Computed values

We ran HISS on a divacancy (V2) in Ge-I (total magnetic moment 2 μB for q = -2 and 1 μB for q = -3) (remark: the spin is unsure; a lower electronic state was found; such values missed their lab check) and found that its lattice relaxation energy in charge state -2, starting from the relaxed structure of charge state -3 is 0.05 eV, its Huang–Rhys S of the final charge state -2 after a vertical transition at the geometry of charge state -3 is 5.5, its effective phonon energy at charge -2, -2/-3 configuration coordinate is 9 meV, its lattice relaxation energy in charge state -3, starting from the relaxed structure of charge state -2 is 0.17 eV, its Huang–Rhys S of the final charge state -3 after a vertical transition at the geometry of charge state -2 is 15 and its effective phonon energy at charge -3, -2/-3 configuration coordinate is 11 meV. We ran PBE0-D3(BJ) on r²SCAN+rVV10 geometries on the reaction Si-O + HBr → Si-Br + H-O of one molecule with one Si-O bond in glassy SiO_x at x = 1.75 (Si<sub>40</sub>O<sub>70</sub> structural model) (one bond picked for low TS energy, r = 1.63 Å, attacked Si coordination: 3 O + 1 Si, leaving O coordination: 2 Si, angle at leaving atom: 129°) (remark: the glass is a bond-switching model) and found that its calculated HOMO–LUMO gap at Γ of the initial molecule-free cell is 6.54 eV, its calculated Γ–Γ gap of the periodic cell at the reactant-complex geometry is 6.53 eV and its calculated supercell band gap at Γ in the product state is 6.59 eV. When the etch step *Zr + *NH2 + HBr(g) → *Zr-Br + NH3(g) (HBr turning NH2 into NH3; once the site has reacted with 2 HBr) on bare ZrN(100) (1.36 nm² cell) is calculated with r²SCAN+rVV10 (remark: not checked against measurements; other bonds change too), the ΔE (separated reactants → separated products) is -1.47 eV. We ran r²SCAN on an O atom (bonded to 1 In and 3 Zn; to 2 In and 2 Zn without the defect; 2.90 Å from the defect) at interstitial H (charge -1; as a hydroxyl; nearest metals Zn at 2.2 Å, Zn at 2.2 Å, Zn at 2.6 Å, In at 2.7 Å and In at 2.9 Å) in In-Zn-O in the amorphous phase (In:Zn at. ratio 1:2) (remark: such values missed their lab check; a learned potential made the glass; it may ionize in a larger cell; metals trap two of the electrons, and in HSE06 such forms are almost never as stable as charge +1) and found that its ¹⁷O quadrupolar coupling constant C_Q is 1.48 MHz and its quadrupolar asymmetry parameter η<sub>Q</sub> is 0.14. When a Ga atom (bonded to 5 O; to 4 O without the defect; 3.95 Å from the defect) at an O vacancy (charge +2; the missing O was bonded to 3 Ga; nearest metals Ga at 2.2 Å, Ga at 2.3 Å, Ga at 2.4 Å, Ga at 2.9 Å and Ga at 3.3 Å) in Ga-Zn-O in the amorphous phase (Ga:Zn at. ratio 5:1) is calculated with r²SCAN (remark: such values missed their lab check; a learned potential made the glass), the ⁷¹Ga QCC (C_Q) is -15.1 MHz and the quadrupolar asymmetry parameter η<sub>Q</sub> is 0.82. When interfacial Ga at coincident Ru(0001)/low-quartz SiO<sub>2</sub>(0001) (O-terminated) (solute at the most compressed of the Ru sites, 0.82 nm² of interface per solute, matching 13:4 surface unit cells, rotated 13.9°, SiO<sub>2</sub> at -0.9% and -0.9% strain) is calculated with r²SCAN (remark: not checked against measurements; an idealized interface, with no sites tried inside the SiO2), the segregation energy from substitutional solution in bulk ruthenium (negative when the solute is bound) is -0.82 eV. We ran r²SCAN on an In atom (bonded to 5 O; to 6 O without the defect; 2.15 Å from the defect) at an O vacancy (charge 0; the missing O was bonded to 1 In, 1 Ga and 1 Zn; nearest metals Ga at 1.4 Å, Zn at 1.6 Å, In at 2.1 Å, Zn at 3.3 Å and Zn at 3.4 Å) in a-InGaZnO (In:Ga:Zn = 5:1:3) (remark: not checked against measurements; a learned potential made the glass; with the core hole its sign may differ) and found that its initial-state In 1s binding energy relative to the average for indium in the defect-free film is 0.06 eV and its initial-state In 1s core-level binding energy shift relative to the same atom in the defect-free structure is 0.50 eV. When the gas-phase reaction As(iPr)3 → AsH(iPr)2 + propene is calculated with PBE0-D3(BJ) (remark: not checked against measurements), the enthalpy of activation at 298 K (one step) is 250.9 kJ/mol and the ΔS^‡ for one step at 298 K, 1 bar is 12 J/(mol K). We ran r²SCAN+rVV10 on a 5-atom Cu cluster on bare Si(100), with buckled dimers (p(2×2)) (lowest form found, unreacted with the surface) (remark: this method missed its lab check; may include a change of the surface itself; an atom lies within the surface; includes the cost of raising sunken adatoms to the surface; the intact adatom is only metastable; rests on an intact structure that is metastable against reacting with the surface) and found that its per-atom dissociation energy of the supported cluster into isolated adatoms is 0.13 eV and its E_(N−1) + E<sub>1</sub> − E<sub>N</sub> (adsorbed clusters and isolated adatom) is 0.00 eV. We ran HSE06 on r²SCAN geometries on an O atom (bonded to 1 In, 1 Ga and 1 Zn; 3.01 Å from the defect) at interstitial H (charge +1; as a hydroxyl; nearest metals Ga at 2.4 Å, Ga at 2.5 Å, Zn at 2.9 Å, In at 3.1 Å and Ga at 3.2 Å) in a-InGaZnO (In:Ga:Zn = 1:2:1) (remark: such values missed their lab check; a learned potential made the glass) and found that its ¹⁷O quadrupolar coupling constant C_Q is 4.26 MHz. We ran r²SCAN with a full core hole on an O atom (of a hydroxyl; neighbours Ga at 1.93 Å (which has 5 O), In at 2.23 Å (6 O); H at 0.987 Å; 0.99 Å from the defect) at interstitial H (charge +1; as a hydroxyl; nearest metals Ga at 2.4 Å, In at 2.6 Å, Ga at 2.7 Å, Ga at 3.1 Å and Ga at 3.2 Å) in a-InGaZnO (In:Ga:Zn = 3:2:1) (spectrum broadened by 1 eV, photon energies calibrated using the experimental ZnO peak) (remark: such values missed their lab check; a learned potential made the glass; includes a lasting rearrangement of the glass) and found that its O K-edge XANES onset energy at σ = 0.25 Mb is 533.51 eV, its center of mass of the O K-edge XAS spectrum between 528 and 548 eV is 539.28 eV, its O K-edge XANES peak energy (peak 1 of 3) is 536.1 eV, its E<sub>peak</sub> (O K-edge XAS, 2nd of 3 peaks) is 538.6 eV and its O K-edge absorption peak energy (3rd of 3 peaks) is 544.5 eV. When an oxygen divacancy in HfZrO<sub>4</sub> (space group Pc, monoclinic) (O site with Hf×2, Zr×1 at ⟨d⟩ = 2.11 Å plus O site with Hf×2, Zr×2 at ⟨d⟩ = 2.19 Å, spin moment 1 μB at q = +3, 0 μB at q = +2, metastable configuration for q = +3) is calculated with HSE (remark: one charge is never the lowest (negative U); the pair isn't bound at some charges; the host also self-traps holes; such values missed their lab check), the full width at half maximum of the emission band at 0 K for hole capture at charge +2 is 0.49 eV. When thermal ALD of W on W(110) using WOF<sub>4</sub> and N<sub>2</sub>H<sub>4</sub> (doses: 10 Pa for 2 s then 100 Pa for 10 s, with 5 s purges) is calculated with a mean-field microkinetic model on optB88-vdW//rev-vdW-DF2 (worse than guessing on published processes) (remark: this model missed its lab check; saturation is unsure, as dense layers rebuild the surface; no growth of W, with solid W2N favoured; that may be false, as this functional puts deposition too far uphill; the outcome rests on a by-product's vapour pressure, which is very unsure), the net W loading per cycle at T = 200 °C is 0.00 atoms/nm². When a Mo dopant on an In site in bixbyite In<sub>2</sub>O<sub>3</sub> (space group Ia-3, cubic) (charge +1, spin 1, on the In site with 6 O at a mean 2.19 Å, about C2 symmetry, nucleus: In with 6 O at 2.17 to 2.27 Å, 3.38 Å from the atom with the most spin, mean of 2 alike) is calculated with HSE (remark: the isotropic part lacks core polarization), the ¹¹⁵In hyperfine A-tensor eigenvalue with the smallest absolute value is 102 MHz, the intermediate-magnitude principal value of the ¹¹⁵In hyperfine tensor is 102 MHz and the largest-magnitude principal component of the indium-115 hyperfine interaction is 107 MHz. We ran HSE on O on N's site next to Ti on Al's site in wurtzite AlN (space group P63mc) (in its lowest form at each charge) (remark: not checked against measurements) and found that its lowest of the three principal elastic dipole components, charge +1, Fermi level pinned to the VBM (positive = lattice dilation) is 3.1 eV, its middle of the three eigenvalues of the elastic dipole P, charge state q = +1, Fermi level pinned at the VBM, P > 0 for expansion is 4.0 eV and its highest principal component of the elastic dipole tensor, P<sub>max</sub> (charge state +1, Fermi level at the valence band maximum, positive for expansion of the host) is 6.4 eV. We ran r²SCAN+rVV10//rev-vdW-DF2 on loss of one Br atom from adsorbed SiBrCl to the surface, forming SiCl* and Br*, on Si-terminated Mo<sub>5</sub>Si<sub>3</sub>(110) (remark: not checked against measurements) and found that its reaction energy with each species adsorbed separately is -0.50 eV. We ran RPBE//r²SCAN+rVV10 on the reaction InMe2* → InMe* + Me* (further dissociation; following InMe3 → InMe2* + Me*; the grafted In is bonded to two O of the surface) on bare monoclinic HfO2(-111) (1.31 nm² cell) (remark: not checked against measurements) and found that its reaction barrier is 1.37 eV and its activation energy of the backward reaction is 0.03 eV. When a Zn monovacancy complexed with an In dopant on a Zn site in zinc-blende ZnS (space group F-43m, cubic) (lowest-energy structure on the migration pathway) is calculated with GGA-PBEsol (remark: a rival form or path lies close; not checked against measurements), the lowest of the three principal elastic dipole components, charge -1, Fermi level pinned to the VBM (positive = lattice dilation) is -1.1 eV, the middle of the three eigenvalues of the elastic dipole P, charge state q = -1, Fermi level pinned at the VBM, P > 0 for expansion is -0.6 eV and the highest principal component of the elastic dipole tensor, P<sub>max</sub> (charge state -1, Fermi level at the valence band maximum, positive for expansion of the host) is -0.3 eV. We ran harmonic transition-state theory on rev-vdW-DF2 on the reaction Mo(NH2)(CO)4* → Mo(CO)4* + NH2* on Mo/N-terminated β-Mo2N(001) (remark: this method missed its lab check on barriers; a ligand is bound by another atom than usual) and found that its base-10 logarithm of the forward reaction rate constant in s⁻¹ at 200 °C is 5.1, its base-10 logarithm of the forward reaction rate constant in s⁻¹ at 300 °C is 6.5 and its base-10 logarithm of the forward reaction rate constant in s⁻¹ at 400 °C is 7.6. When tetragonal (P42/nmc) HfO2 with Se on 3.12% of the anion sites (stress-free, Hf32O62Se2 cell) is calculated with r²SCAN (remark: not checked against measurements; the tetragonal cell is distorted, and is tetragonal only on average), the average high-frequency dielectric constant ε<sub>∞</sub> is 4.86. We ran r²SCAN + harmonic transition-state theory on Br<sub>i</sub> migration in TiSi (space group Pnma, orthorhombic) (kick-out configuration with Br in place of Si at the energy minimum, transport along the fastest axis [010]) (remark: not checked against measurements; the lowest interstitial has a host atom off its site, which may take a high barrier to reach; in the undisturbed crystal it would dissolve less, bind to vacancies more strongly and perhaps move faster; the small cell strains the interstitial, raising its energy; the small cell strains the saddle, raising its energy; one saddle of the network is mostly a move of host atoms, with an assumed prefactor; most of the impurity would be trapped at vacancies, so a measured diffusivity would be lower; reaching this path from the most stable site may cost more) and found that its common logarithm of the diffusion constant in m² s⁻¹ at 100 °C is -27.1, its common logarithm of the diffusion constant in m² s⁻¹ at 400 °C is -18.2, its common logarithm of the diffusion constant in m² s⁻¹ at 800 °C is -14.1, its activation energy for diffusion from the Arrhenius slope at 400 °C is 1.48 eV and its common logarithm of the diffusion frequency factor D₀ in m²/s at 400 °C is -7.1. We ran r²SCAN+rVV10//rev-vdW-DF2 on the elementary step SiH<sub>2</sub>I<sub>2</sub>* → SiH<sub>2</sub>I* + I* on the Si termination of Mo<sub>3</sub>Si(110) at 14.8 nm⁻² F precoverage (1.35 nm² surface supercell) (remark: the same calculation in rev-vdW-DF2 missed its lab check on clean surfaces' barriers; the layer has a lower arrangement that the search missed; the surface itself rearranges; counts from the reactant's rearranged layer; the top may be too high, as its layer is in a higher form than the reactant's; may include a further rebuilding of the surface; only an estimate, as no saddle converged) and found that its E<sub>TS</sub> relative to the gas-phase reactant is 1.80 eV. We ran HSE on an interstitial H atom complexed with an interstitial H atom in ZrSiO<sub>4</sub> (space group I4<sub>1</sub>/amd, tetragonal) (charge +1, spin 1/2, about C1 symmetry, nucleus: Zr with 8 O at 2.16 to 2.49 Å, with the most spin) (remark: hardly checked against measurements for such a metal; this charge is never the stable one; the orbital term is left out, and may be large; the isotropic part lacks core polarization) and found that its Zr-91 spin-dipolar hyperfine constant A<sub>dip</sub> (A∥ = A<sub>iso</sub> + 2A_dip) is 25.4 MHz. When the dissociative step H<sub>2</sub>* → 2 H* on the Ru(0001) slab precovered to 1.9 hfac nm⁻² (1.59 nm² cell, hfac: hexafluoroacetylacetonate) is calculated with optB88-vdW//rev-vdW-DF2 (remark: the same calculation in rev-vdW-DF2 missed its lab check on clean surfaces' barriers), the activation energy from the adsorbed reactant is 0.12 eV, the reverse activation barrier from the separately adsorbed products is 0.81 eV and the E<sub>TS</sub> relative to the gas-phase reactant is -0.39 eV. When Bi_6 cluster on monolayer MoSe<sub>2</sub> (most stable cluster geometry obtained, surface reaction not included) is calculated with rev-vdW-DF2 (remark: the same calculation in r2SCAN+rVV10 missed its lab check), the per-atom dissociation energy of the supported cluster into isolated adatoms is 1.97 eV, the E_(N−1) + E<sub>1</sub> − E<sub>N</sub> (adsorbed clusters and isolated adatom) is 2.36 eV, the E<sub>b</sub> = (E<sub>slab</sub> + n E<sub>atom</sub> − E<sub>cluster</sub>/slab)/n is 2.38 eV, the energy required to break up into separate 4- and 2-atom clusters on the surface is 1.23 eV and the energy required to break up into separate 3- and 3-atom clusters on the surface is 2.27 eV. We ran optB88-vdW on rev-vdW-DF2 geometries on an ordered monolayer of the alkyne C20H38 (R-C≡CH → RCC* + ½ H2, R = octadecyl) on unmodified nickel (111) (1-molecule cell, 4.81 molecules/nm²) (remark: not checked against measurements; uncertain by about 0.2 μB) and found that its change in spin moment of the ferromagnetic slab upon adsorption is -1.5 μB per molecule. When a Ga atom (bonded to 4 O; 3.13 Å from the defect) at interstitial H (charge -1; as H on metal; nearest metals Ga at 1.8 Å, Zn at 1.8 Å, Zn at 2.8 Å, In at 2.9 Å and Ga at 3.1 Å) in a-InGaZnO (In:Ga:Zn = 1:3:2) is calculated with r²SCAN (remark: such values missed their lab check; a learned potential made the glass; usually not the lowest form at this charge), the ⁷¹Ga QCC (C_Q) is -17.5 MHz and the quadrupolar asymmetry parameter η<sub>Q</sub> is 0.35. We ran DD-r²SCAN on a N dopant on an O site complexed with a Cu dopant on a Zn site in wurtzite ZnO (space group P6<sub>3</sub>mc, hexagonal) (minimum-energy configuration at every charge state) (remark: not checked against measurements) and found that its lowest of the three principal elastic dipole components, charge +2, Fermi level pinned to the VBM (positive = lattice dilation) is 9.9 eV, its middle of the three eigenvalues of the elastic dipole P, charge state q = +2, Fermi level pinned at the VBM, P > 0 for expansion is 19.2 eV and its highest principal component of the elastic dipole tensor, P<sub>max</sub> (charge state +2, Fermi level at the valence band maximum, positive for expansion of the host) is 21.5 eV. We ran HSE06 on r²SCAN geometries on an O atom (bonded to 1 In, 1 Ga and 1 Zn; to 2 In, 1 Ga and 1 Zn without the defect; 3.11 Å from the defect) at two interstitial H from a split H2 (charge 0; as one H on metal and a hydroxyl; the metals nearest to either H are In at 1.7 Å, Zn at 2.4 Å, Zn at 2.4 Å, In at 2.8 Å and Zn at 3.4 Å) in amorphous InGaZnO4 of low density (4.75 g/cm³) (remark: such values missed their lab check; a learned potential made the glass; the structure isn't a minimum in HSE06) and found that its ¹⁷O quadrupolar coupling constant C_Q is -3.74 MHz. We ran r²SCAN+rVV10 on a gain peak (mostly the rock of CH3 bonded to N) in the infrared difference spectrum (after less before, reacting groups only, field normal to the surface, 20 cm-1 line width) of the step SiMe3(NMe2) → SiMe3* + NMe2* on Cu(110) (clean) (1.1 nm² supercell) (remark: not checked against measurements; the product may have lower forms) and found that its IR band strength gained per cell, quoted for a single line with the same peak height is 1.1 km/mol. When the band of the O-H stretch of hydrogen-bonded OH bonded to Ge (mixed with the O-H stretch of hydrogen-bonded OH bonded to Si; the lower in wavenumber of 2 such; one mode per cell) at the reacting site before the step Ge-O-H* + HfCl4 → Ge-O-HfCl3* + HCl (earlier: GeCl4 binds at O-H and loses Cl as HCl, then H2O replaces the grafted group's Cl with OH, releasing HCl (three times)) on Q³ α-cristobalite SiO<sub>2</sub>(101) surface (4.9 SiOH nm⁻²) (1.6 nm² supercell) is calculated with GGA-PBEsol (remark: not checked against measurements), the infrared intensity I<sub>⊥</sub> (per cell, field perpendicular to the surface plane) is 2.2 km/mol. When aqueous Ge-O scission with H<sub>2</sub>O<sub>2</sub> as the etching species (no O-O cleavage, GeH(SiH<sub>3</sub>)<sub>2</sub>-OH cluster for SiGe) (3 more waters included explicitly, 1 mol dm⁻³ etchant, proceeds directly with no adduct) is calculated with PBE0-D3(BJ)/SMD//B3LYP-D4 (remark: this method missed its lab check), the relative Gibbs energy of the pre-reactive complex (25 °C, separated reactants as zero) is 20.7 kJ/mol, the activation free energy with respect to the isolated reactants at 25 °C (Ge–O scission with new Ge–O bond formation and 4 H transfers) is 81.5 kJ/mol and the Gibbs free energy of the product complex relative to the separated reactants at 25 °C is 16.4 kJ/mol.